First-principles data

At the HSE06 ΔSCF on r²SCAN geometries level, a Ga atom (with a share of the trapped electrons; neighbours O at 1.83, 1.99 and 1.99 Å; nearest metal Zn at 2.52 Å; 3.05 Å from the defect) at interstitial H (charge -1; as a hydroxyl; nearest metals Zn at 2.3 Å, Zn at 2.5 Å, Zn at 2.6 Å, Zn at 2.6 Å and Ga at 2.8 Å) in amorphous Ga-Zn oxide (Ga:Zn = 1:1) (remark: not checked against measurements; a learned potential made the glass; metals trap two of the electrons; without the cell's charged background, about 0.2 eV higher per unit of positive charge) shows a Ga 2p chemical shift in binding energy, referenced to the average of all Ga sites in the defect-free film of -0.67 eV.

At the LAK ΔSCF on r²SCAN geometries level, a Ga atom (neighbours O at 1.83, 1.87, 1.89 and 2.24 Å; H at 1.72 Å; nearest metal Ga at 2.85 Å; 1.72 Å from the defect) at an O vacancy holding one H (charge -1; as H on metal; the missing O was bonded to 1 In and 3 Ga; nearest metals Ga at 1.7 Å, Ga at 1.9 Å, Ga at 2.2 Å, In at 2.5 Å and Ga at 3.4 Å) in amorphous In-Ga mixed oxide with a molar In-to-Ga ratio of 1:2 (remark: not checked against measurements; a learned potential made the glass; it may ionize in a larger cell; metals trap two of the electrons, and in HSE06 such forms are almost never as stable as charge +1; without the cell's charged background, about 0.2 eV higher per unit of positive charge) shows a Ga 2p chemical shift in binding energy, referenced to the average of all Ga sites in the defect-free film of -0.06 eV.

According to HSE06 ΔSCF on r²SCAN geometries, a Ga atom (neighbours O at 1.82, 1.82, 1.85, 2.10 and 2.19 Å; nearest metal Ga at 2.94 Å; 2.52 Å from the defect) at interstitial H (charge +1; as a hydroxyl; nearest metals Ga at 2.5 Å, Ga at 2.5 Å, Ga at 2.6 Å, Ga at 2.8 Å and Ga at 2.8 Å) in Ga2O3 in the amorphous state (remark: not checked against measurements; a learned potential made the glass; without the cell's charged background, about 0.2 eV higher per unit of positive charge) has a Ga 2p chemical shift in binding energy, referenced to the average of all Ga sites in the defect-free film of 0.13 eV.

According to HSE06 ΔSCF on r²SCAN geometries, a Ga atom (with a share of the trapped electrons; neighbours O at 1.87, 1.88 and 1.95 Å; nearest metal In at 2.68 Å; 1.64 Å from the defect) at an O vacancy (charge 0; the missing O was bonded to 1 In and 2 Ga; nearest metals Ga at 1.6 Å, In at 1.7 Å, Ga at 2.2 Å, Zn at 2.9 Å and In at 3.1 Å) in amorphous In-Ga-Zn oxide (In:Ga:Zn = 2:3:1) (remark: not checked against measurements; a learned potential made the glass) has a Ga 2p chemical shift in binding energy, referenced to the average of all Ga sites in the defect-free film of -0.42 eV.

According to HSE06 ΔSCF on r²SCAN geometries, a Ga atom (with a share of the trapped electrons; neighbours O at 1.87, 1.90 and 1.93 Å; nearest metal Zn at 2.69 Å; 1.65 Å from the defect) at an O vacancy (charge 0; the missing O was bonded to 1 In, 1 Ga and 1 Zn; nearest metals Ga at 1.7 Å, Zn at 1.7 Å, In at 2.2 Å, In at 3.0 Å and Zn at 3.3 Å) in amorphous phase of In-Ga-Zn-O with 2:1:3 cation stoichiometry (remark: not checked against measurements; a learned potential made the glass) has a Ga 2p chemical shift in binding energy, referenced to the average of all Ga sites in the defect-free film of -0.66 eV.

According to r²SCAN ΔSCF, a Ni interstitial defect in gallium(III) nitride (charge 0, atom: Ga with 3 N at 1.87 to 2.27 Å and 1 Ni at 2.08 Å, 2.1 Å from the defect) (remark: such values missed their lab check, which had only other elements) has an E_B(Ga 2p) − E_B(Ga 2p, perfect crystal) of 0.05 eV, a Ga 2p initial-state CLS vs. defect-free bulk of 0.38 eV and a core-hole screening component of the gallium 2p XPS chemical shift vs. the defect-free crystal of -0.33 eV.

At the HSE06 ΔSCF level, a Ga atom (bonded to 3 N at 1.87 to 1.88 Å and 1 H at 1.93 Å; bonded to the added H; 3.3 Å into the GaN from the interface at the N face (000-1) of GaN) at interstitial H (charge +1; 5.2 Å into the GaN from the interface at the N face (000-1) of GaN) in a stack of Si3N4 on polar-face GaN (remark: atoms' shifts narrowly missed their lab check; one small model of the interface) shows a XPS binding-energy shift of Ga 2p from the same atom's defect-free value of 1.35 eV.

At the PBEsol ΔSCF on HSE06 geometries level, a Ga atom (bonded to 4 O at 1.79 to 1.92 Å; 2.7 Å from the defect's centre; 6.8 Å into the amorphous InGaZnO4 from the interface) at an O vacancy (charge +2; 6.3 Å into the amorphous InGaZnO4 from the interface) in a stack of non-crystalline HfO2 layer over a non-crystalline InGaZnO4 underlayer (remark: atoms' shifts narrowly missed their lab check; one small model of the interface; includes a wider rearrangement of the stack; atoms move off their sites) shows a ΔBE(Ga 2p) vs. the interior mean of defect-free amorphous InGaZnO4 of 0.19 eV, an initial-state term of the Ga 2p XPS chemical shift, measured from the mean peak position within the amorphous InGaZnO4 layer of the model without the defect of 0.27 eV and a Ga 2p final-state shift, referenced to the mean peak position in the interior of the pristine amorphous InGaZnO4 of -0.08 eV.

At the HSE06 ΔSCF on r²SCAN geometries level, a Ga atom (with a share of the trapped electrons; neighbours O at 1.91, 1.91 and 2.01 Å; nearest metal In at 2.86 Å; 1.44 Å from the defect) at an O vacancy with one H 2.9 Å away (charge -1; as H on metal; the missing O was bonded to 2 In, 1 Ga and 1 Zn; the metals nearest to the vacant site are Ga at 1.4 Å, In at 2.0 Å, In at 2.2 Å, Zn at 2.4 Å and Ga at 3.2 Å) in amorphous In-Ga-Zn oxide (In:Ga:Zn = 3:1:1) (remark: not checked against measurements; a learned potential made the glass; the structure isn't a minimum in HSE06; it may ionize in a larger cell; metals trap two of the electrons, and in HSE06 such forms are almost never as stable as charge +1; without the cell's charged background, about 0.2 eV higher per unit of positive charge) shows a Ga 2p chemical shift in binding energy, referenced to the average of all Ga sites in the defect-free film of -0.58 eV.

According to HSE06 ΔSCF on r²SCAN geometries, a Ga atom (neighbours O at 1.83, 1.85 and 1.87 Å; H at 1.52 Å; nearest metal Ga at 2.83 Å; 1.52 Å from the defect) at an O vacancy holding two H (charge 0; as two H on metals; the missing O was bonded to 3 Ga; nearest metals Ga at 1.9 Å, Ga at 1.9 Å, Ga at 2.1 Å, Ga at 3.1 Å and Ga at 3.6 Å) in amorphous In-Ga mixed oxide with a molar In-to-Ga ratio of 1:5 (remark: not checked against measurements; a learned potential made the glass) has a Ga 2p chemical shift in binding energy, referenced to the average of all Ga sites in the defect-free film of -0.51 eV.

At the r²SCAN ΔSCF level, a Ga atom (neighbours O at 1.84, 2.01, 2.04 and 2.07 Å; H at 1.68 Å; nearest metal Zn at 2.80 Å; 1.68 Å from the defect) at an O vacancy holding two H (charge +2; as one H on metal and a hydroxyl; the missing O was bonded to 2 In and 1 Ga; nearest metals Ga at 1.8 Å, In at 2.3 Å, In at 2.4 Å, Zn at 3.4 Å and Zn at 3.7 Å) in amorphous phase of In-Ga-Zn-O with 5:1:6 cation stoichiometry (remark: not checked against measurements; a learned potential made the glass; without the cell's charged background, about 0.2 eV higher per unit of positive charge) shows a Ga 2p chemical shift in binding energy, referenced to the average of all Ga sites in the defect-free film of 0.20 eV.

At the LAK ΔSCF on r²SCAN geometries level, the metal atom (of those within 4 Å) whose 1s level changes most at an O vacancy (charge +2) in amorphous In-Ga-Zn oxide (In:Ga:Zn = 3:2:1) (remark: not checked against measurements; a learned potential made the glass; without the cell's charged background, about 0.2 eV higher per unit of positive charge; some sites include a lasting rearrangement of the glass) shows a Ga 2p XPS binding-energy shift from the element's average in the defect-free film (mean over 9 Ga-occupied sites) of 0.33 eV, a lowest shift in Ga 2p core-electron binding energy (ΔCEBE) among 9 gallium sites, measured from the gallium mean in the defect-free film of -0.69 eV and a Ga 2p core-level binding energy shift relative to the Ga average in the defect-free film (maximum over 9 sites where the atom is Ga) of 0.86 eV.

At the r²SCAN ΔSCF on HSE06 geometries level, a Ga atom (bonded to 1 O at 1.91 Å and 3 N at 1.95 to 1.97 Å; 5.2 Å from the defect's centre; 0.8 Å into the GaN from the interface at the Ga face (0001) of GaN) at a Ga vacancy (charge +3; 6.1 Å into the GaN from the interface at the Ga face (0001) of GaN) in a stack of Al2O3/GaN(0001) interface (remark: atoms' shifts narrowly missed their lab check; one small model of the interface; the glass has partly ordered; atoms move off their sites) shows a XPS binding-energy shift of Ga 2p from the same atom's defect-free value of 0.91 eV.

According to HSE06 ΔSCF on r²SCAN geometries, a Ga atom (with a share of the trapped electrons; neighbours O at 1.91, 1.92 and 1.96 Å; nearest metal Zn at 2.49 Å; 1.54 Å from the defect) at an O vacancy with one H 2.9 Å away (charge -1; as H on metal; the missing O was bonded to 1 Ga and 2 Zn; the metals nearest to the vacant site are Ga at 1.5 Å, Zn at 1.7 Å, Zn at 1.8 Å, Zn at 2.7 Å and Ga at 3.3 Å) in amorphous phase of In-Ga-Zn-O with 1:3:6 cation stoichiometry (remark: not checked against measurements; a learned potential made the glass; metals trap two of the electrons, and in HSE06 such forms are almost never as stable as charge +1; without the cell's charged background, about 0.2 eV higher per unit of positive charge) has a Ga 2p chemical shift in binding energy, referenced to the average of all Ga sites in the defect-free film of -0.52 eV.

According to HSE06 ΔSCF, a Ga atom (bonded to 3 O at 1.77 to 1.80 Å and 1 S at 2.28 Å; bonded to the added S; 1.0 Å into the amorphous InGaZnO4 from the interface) at an O vacancy with added S (charge +2; 1.6 Å into the amorphous InGaZnO4 from the interface) in a stack of non-crystalline Al2O3 layer over a non-crystalline InGaZnO4 underlayer (remark: atoms' shifts narrowly missed their lab check; one small model of the interface) has a XPS binding-energy shift of Ga 2p from the same atom's defect-free value of 0.98 eV.

At the r²SCAN ΔSCF on HSE06 geometries level, a Ga atom (bonded to 4 O at 1.80 to 1.88 Å; bonded to the added O; 2.9 Å into the amorphous InGaZnO4 from the interface) at interstitial O (charge 0; 1.7 Å into the amorphous InGaZnO4 from the interface) in a stack of non-crystalline SiO2 layer over a non-crystalline InGaZnO4 underlayer (remark: atoms' shifts narrowly missed their lab check; one small model of the interface) shows a ΔBE(Ga 2p) vs. the interior mean of defect-free amorphous InGaZnO4 of -0.09 eV.

According to LAK ΔSCF on r²SCAN geometries, a random atom in amorphous phase of In-Ga-Zn-O with 5:1:3 cation stoichiometry (no defects) (remark: not checked against measurements; a learned potential made the glass) has a mean Ga 2p core-level binding-energy shift over 12 sites (relative to the Ga mean in the defect-free film) of -0.08 eV, a XPS binding-energy shift of Ga 2p from the gallium average in the defect-free film (lowest value among 12 sites) of -0.53 eV, a highest Ga 2p core-level shift among 12 sites, relative to the mean Ga 2p binding energy of the defect-free film of 0.33 eV, a Ga 2p ΔBE spread (1σ over 12 sites) of 0.26 eV, a mean In 3d core-level binding-energy shift over 12 sites (relative to the In mean in the defect-free film) of -0.05 eV and a XPS binding-energy shift of In 3d from the indium average in the defect-free film (lowest value among 12 sites) of -0.41 eV.

At the PBEsol ΔSCF on HSE06 geometries level, a Ga atom (bonded to 3 N at 2.01 to 2.03 Å; 0.0 Å from the defect's centre; 0.5 Å into the Al0.25Ga0.75N from the interface at the metal face (0001) of Al0.25Ga0.75N) at a Ga dangling bond (backed by three N) (charge 0; spin moment 1 μB; 0.5 Å into the Al0.25Ga0.75N from the interface at the metal face (0001) of Al0.25Ga0.75N) in a stack of SiO2 on the polar faces of Al0.25Ga0.75N (remark: atoms' shifts narrowly missed their lab check; one small model of the interface; the mean of any spin-split line) shows a Ga 2p core-level shift (CLS) from the mean binding energy inside the Al0.25Ga0.75N in the absence of the defect of -0.22 eV.

According to LAK ΔSCF on r²SCAN geometries, a Ga atom (neighbours O at 1.87, 1.93, 1.96 and 1.96 Å; H at 1.73 Å; nearest metal Ga at 3.03 Å; 1.72 Å from the defect) at interstitial H (charge -1; as H on metal; nearest metals Ga at 1.7 Å, In at 2.3 Å, Ga at 2.9 Å, Ga at 3.2 Å and In at 3.3 Å) in amorphous In-Ga mixed oxide with a molar In-to-Ga ratio of 3:1 (remark: not checked against measurements; a learned potential made the glass; usually not the lowest form at this charge; without the cell's charged background, about 0.2 eV higher per unit of positive charge) has a Ga 2p chemical shift in binding energy, referenced to the average of all Ga sites in the defect-free film of -0.58 eV.

According to HSE06 ΔSCF on r²SCAN geometries, a vacancy of P next to interstitial H in zinc-blende GaP (F-43m) (charge +2, atom: Ga with 3 P at 2.29 to 2.30 Å, 2.8 Å from the defect) (remark: such values missed their lab check, which had only other elements; one k-point can split like atoms by about 0.3 eV) has an E_B(Ga 2p) − E_B(Ga 2p, perfect crystal) of 1.25 eV.

At the HSE06 ΔSCF on r²SCAN geometries level, a Ga atom (with a share of the trapped electrons; neighbours O at 1.87, 1.95 and 2.01 Å; nearest metal Zn at 2.49 Å; 1.68 Å from the defect) at an O vacancy (charge 0; the missing O was bonded to 2 Ga and 1 Zn; nearest metals Zn at 1.6 Å, Ga at 1.7 Å, Ga at 2.4 Å, Ga at 3.1 Å and Ga at 3.2 Å) in amorphous Ga-Zn mixed oxide with a molar Ga-to-Zn ratio of 2:1 (remark: not checked against measurements; a learned potential made the glass) shows a Ga 2p chemical shift in binding energy, referenced to the average of all Ga sites in the defect-free film of -0.64 eV.

At the LAK ΔSCF on r²SCAN geometries level, a Ga atom (neighbours O at 1.81, 1.84, 1.88 and 1.89 Å; nearest metal Ga at 3.18 Å; 2.4 Å from the defect) at interstitial H (charge +1; as a hydroxyl; nearest metals Ga at 2.4 Å, Ga at 2.7 Å, In at 2.8 Å, In at 2.8 Å and In at 2.8 Å) in amorphous In-Ga mixed oxide with a molar In-to-Ga ratio of 1:1 (remark: not checked against measurements; a learned potential made the glass; without the cell's charged background, about 0.2 eV higher per unit of positive charge) shows a Ga 2p chemical shift in binding energy, referenced to the average of all Ga sites in the defect-free film of 0.47 eV.

According to LAK ΔSCF on r²SCAN geometries, a Ga atom (with a share of the trapped electrons; neighbours O at 1.78, 1.96 and 2.01 Å; nearest metal Ga at 2.38 Å; 3.2 Å from the defect) at interstitial H (charge -1; as a hydroxyl; nearest metals Ga at 2.4 Å, Ga at 2.5 Å, Ga at 2.9 Å, Ga at 3.0 Å and Ga at 3.2 Å) in amorphous Ga-Zn oxide (Ga:Zn = 5:1) (remark: not checked against measurements; a learned potential made the glass; metals trap two of the electrons; includes a lasting rearrangement of the glass; without the cell's charged background, about 0.2 eV higher per unit of positive charge) has a Ga 2p chemical shift in binding energy, referenced to the average of all Ga sites in the defect-free film of -0.92 eV.

According to r²SCAN ΔSCF, a Ru-on-Ga substitution in CuAu-I ordered InGaAs2 (P-4m2) (In and Ga in alternate (001) planes (the real alloy is mostly random), charge +1, atom: Ga with 4 As at 2.47 to 2.53 Å, 4.1 Å from the defect) (remark: such values missed their lab check, which had only other elements; one k-point can split like atoms by about 0.3 eV) has an E_B(Ga 2p) − E_B(Ga 2p, perfect crystal) of 0.12 eV, a Ga 2p initial-state CLS vs. defect-free bulk of 0.17 eV and a core-hole screening component of the gallium 2p XPS chemical shift vs. the defect-free crystal of -0.05 eV.

According to r²SCAN ΔSCF on HSE06 geometries, a Ga atom (bonded to 1 O at 1.85 Å and 2 N at 1.89 Å; 2.3 Å from the defect's centre; 0.8 Å into the Al0.25Ga0.75N from the interface at the Ga face (0001) of Al0.25Ga0.75N) at an N vacancy with added F (charge +2; 1.4 Å into the Al0.25Ga0.75N from the interface at the Ga face (0001) of Al0.25Ga0.75N) in a stack of Al2O3/Al0.25Ga0.75N(0001) interface (remark: atoms' shifts narrowly missed their lab check; one small model of the interface; the glass has partly ordered) has a Ga 2p core-level shift (CLS) from the mean binding energy inside the Al0.25Ga0.75N in the absence of the defect of 2.18 eV.

At the HSE06 ΔSCF on r²SCAN geometries level, a Ga atom (with a share of the trapped electrons; neighbours O at 1.87, 1.93 and 2.00 Å; nearest metal In at 2.74 Å; 2.22 Å from the defect) at an O vacancy holding one H (charge -1; as H on metal; the missing O was bonded to 1 In, 1 Ga and 2 Zn; nearest metals In at 2.0 Å, Zn at 2.0 Å, Zn at 2.1 Å, Ga at 2.2 Å and Zn at 3.4 Å) in amorphous phase of In-Ga-Zn-O with 1:1:2 cation stoichiometry (remark: not checked against measurements; a learned potential made the glass; metals trap two of the electrons, and in HSE06 such forms are almost never as stable as charge +1; without the cell's charged background, about 0.2 eV higher per unit of positive charge) shows a Ga 2p chemical shift in binding energy, referenced to the average of all Ga sites in the defect-free film of -0.16 eV.

According to PBEsol ΔSCF on HSE06 geometries, a Ga atom (bonded to 4 N at 1.92 to 1.95 Å; 2.2 Å from the defect's centre; 6.0 Å into the Al0.25Ga0.75N from the interface at the metal face (0001) of Al0.25Ga0.75N) at interstitial H (charge +1; 3.9 Å into the Al0.25Ga0.75N from the interface at the metal face (0001) of Al0.25Ga0.75N) in a stack of Si3N4 on polar-face Al0.25Ga0.75N (remark: atoms' shifts narrowly missed their lab check; one small model of the interface) has a XPS binding-energy shift of Ga 2p from the same atom's defect-free value of 0.41 eV, a Ga 2p core-level shift in the initial-state approximation, with respect to the same atom in the absence of the defect of 0.39 eV and a core-hole screening contribution to the Ga 2p shift with respect to the same atom in the absence of the defect of 0.02 eV.

At the HSE06 ΔSCF on r²SCAN geometries level, the complex formed by a S-on-As substitution and As on the Ga site in gallium(III) arsenide (charge +1, atom: Ga with 1 S at 2.36 Å and 3 As at 2.42 to 2.46 Å, 2.4 Å from the defect) (remark: such values missed their lab check, which had only other elements; one k-point can split like atoms by about 0.3 eV) shows an E_B(Ga 2p) − E_B(Ga 2p, perfect crystal) of 0.45 eV.

At the LAK ΔSCF on r²SCAN geometries level, a Ga atom (neighbours O at 1.84, 1.87 and 1.88 Å; H at 1.61 Å; nearest metal Zn at 3.18 Å; 1.61 Å from the defect) at an O vacancy holding two H (charge 0; as two H on metals; the missing O was bonded to 2 In, 1 Ga and 1 Zn; nearest metals In at 2.0 Å, Ga at 2.3 Å, Zn at 2.6 Å, In at 2.6 Å and Zn at 3.5 Å) in amorphous InGaZnO4 of low density (4.75 g/cm³) (remark: not checked against measurements; a learned potential made the glass; includes a lasting rearrangement of the glass) shows a Ga 2p chemical shift in binding energy, referenced to the average of all Ga sites in the defect-free film of 0.20 eV.

At the r²SCAN ΔSCF level, a Ga atom (neighbours O at 1.82, 1.85 and 1.86 Å; H at 1.63 Å; nearest metal Ga at 3.10 Å; 1.63 Å from the defect) at an O vacancy holding two H (charge 0; as two H on metals; the missing O was bonded to 2 In and 2 Ga; nearest metals Ga at 2.0 Å, Ga at 2.0 Å, In at 2.6 Å, In at 2.6 Å and Ga at 3.5 Å) in amorphous In-Ga mixed oxide with a molar In-to-Ga ratio of 2:1 (remark: not checked against measurements; a learned potential made the glass) shows a Ga 2p chemical shift in binding energy, referenced to the average of all Ga sites in the defect-free film of 0.39 eV.

At the r²SCAN ΔSCF level, a Ga atom (with a share of the trapped electrons; neighbours O at 1.88, 1.97 and 2.03 Å; nearest metal Zn at 2.71 Å; 1.57 Å from the defect) at an O vacancy (charge 0; the missing O was bonded to 1 In, 1 Ga and 1 Zn; nearest metals Ga at 1.6 Å, Zn at 1.8 Å, In at 2.5 Å, Zn at 3.2 Å and Ga at 3.3 Å) in amorphous phase of In-Ga-Zn-O with 1:2:1 cation stoichiometry (remark: not checked against measurements; a learned potential made the glass) shows a Ga 2p chemical shift in binding energy, referenced to the average of all Ga sites in the defect-free film of -0.39 eV.

At the HSE06 ΔSCF level, a Ga atom (bonded to 3 O at 1.86 to 1.89 Å and 1 N at 1.93 Å; bonded to the added N; 0.4 Å into the amorphous InGaZn4O7 from the interface) at an O vacancy with added N (charge +1; 0.2 Å into the amorphous HfO2 from the interface) in a stack of non-crystalline HfO2 layer over a non-crystalline InGaZn4O7 underlayer (remark: atoms' shifts narrowly missed their lab check; one small model of the interface) shows a XPS binding-energy shift of Ga 2p from the same atom's defect-free value of -0.02 eV.